| crystal | space group | theory | result |
|---|---|---|---|
| C11H9NO2Se | P-1 | r2SCAN+rVV10 | ⟨V_Bader⟩(C) 11.2 Å³; ⟨V_Bader⟩(H) 6.1 Å³; ⟨V_Bader⟩(O) 19.3 Å³; ⟨V_Bader⟩(N) 16.4 Å³; ⟨V_Bader⟩(Se) 11.6 Å³ |
| CIPS (CuInP2S6) | Cc | r2SCAN+rVV10 | ⟨V_Bader⟩(Cu) 15.3 Å³; ⟨V_Bader⟩(In) 15.6 Å³; ⟨V_Bader⟩(P) 11.1 Å³; ⟨V_Bader⟩(S) 26.3 Å³ |
| Ti6Ni5Ir | C2/m | DFT-r2SCAN | ⟨V_Bader⟩(Ti) 10.0 Å³; ⟨V_Bader⟩(Ni) 16.2 Å³; ⟨V_Bader⟩(Ir) 22.8 Å³ |
| NbPd2Au2 | C2/m | DFT-r2SCAN | ⟨V_Bader⟩(Nb) 12.8 Å³; ⟨V_Bader⟩(Pd) 15.9 Å³; ⟨V_Bader⟩(Au) 18.1 Å³ |
| Ti3Ni2Rh | P2/m | DFT-r2SCAN | ⟨V_Bader⟩(Ti) 10.0 Å³; ⟨V_Bader⟩(Ni) 16.4 Å³; ⟨V_Bader⟩(Rh) 20.1 Å³ |
| C23H28NO3P | P1 | r2SCAN+rVV10 | ⟨V_Bader⟩(C) 10.5 Å³; ⟨V_Bader⟩(H) 6.7 Å³; ⟨V_Bader⟩(P) 3.1 Å³; ⟨V_Bader⟩(O) 15.8 Å³; ⟨V_Bader⟩(N) 11.7 Å³ |
| pseudobrookite-type Sc2TiO5 | - | DFT-r2SCAN | ⟨V_Bader⟩(Sc) 8.6 Å³; ⟨V_Bader⟩(Ti) 7.2 Å³; ⟨V_Bader⟩(O) 15.1 Å³ |
| Sr2NiPtIn4 | Amm2 | DFT-r2SCAN | ⟨V_Bader⟩(Sr) 19.8 Å³; ⟨V_Bader⟩(Ni) 19.3 Å³; ⟨V_Bader⟩(Pt) 27.8 Å³; ⟨V_Bader⟩(In) 26.5 Å³ |
| SrAu4Bi | F-43m | DFT-r2SCAN | ⟨V_Bader⟩(Sr) 17.5 Å³; ⟨V_Bader⟩(Au) 21.8 Å³; ⟨V_Bader⟩(Bi) 27.8 Å³ |
| Ruddlesden–Popper Na2Gd2Ti3O10 | - | DFT-r2SCAN | ⟨V_Bader⟩(Na) 9.2 Å³; ⟨V_Bader⟩(Gd) 14.5 Å³; ⟨V_Bader⟩(Ti) 6.6 Å³; ⟨V_Bader⟩(O) 13.7 Å³ |
| RaTi(BO3)2 | R-3m | DFT-r2SCAN | ⟨V_Bader⟩(Ra) 26.7 Å³; ⟨V_Bader⟩(Ti) 6.7 Å³; ⟨V_Bader⟩(B) 1.6 Å³; ⟨V_Bader⟩(O) 14.5 Å³ |
| Sr3MgSb2O9 | P-3m1 | DFT-r2SCAN | ⟨V_Bader⟩(Sr) 16.2 Å³; ⟨V_Bader⟩(Mg) 4.4 Å³; ⟨V_Bader⟩(Sb) 8.5 Å³; ⟨V_Bader⟩(O) 13.4 Å³ |
| Rb3Pb4F12 | Im-3 | DFT-r2SCAN | ⟨V_Bader⟩(Rb) 27.0 Å³; ⟨V_Bader⟩(Pb) 20.8 Å³; ⟨V_Bader⟩(F) 17.6 Å³ |
| C13H19ClO4 | P21 | r2SCAN+rVV10 | ⟨V_Bader⟩(C) 8.0 Å³; ⟨V_Bader⟩(H) 6.6 Å³; ⟨V_Bader⟩(O) 13.6 Å³; ⟨V_Bader⟩(Cl) 29.8 Å³ |
| LaCo5Si3 | Cmcm | DFT-r2SCAN | ⟨V_Bader⟩(La) 20.5 Å³; ⟨V_Bader⟩(Co) 12.8 Å³; ⟨V_Bader⟩(Si) 13.9 Å³ |
| V6RhIr | Pm-3 | DFT-r2SCAN | ⟨V_Bader⟩(V) 10.7 Å³; ⟨V_Bader⟩(Rh) 20.4 Å³; ⟨V_Bader⟩(Ir) 22.6 Å³ |